Computed values

- GeSiAs2O (space group No. 9), biaxially strained by -1.2% in the (100) plane: PBEsol lattice constant a 10.57 Å, lattice constant b 6.266 Å, lattice constant c 6.023 Å, density 4.439 g/cm³, mean distance to the nearest neighbour 1.988 Å, shortest distance from As to its first shell of neighbours 2.373 Å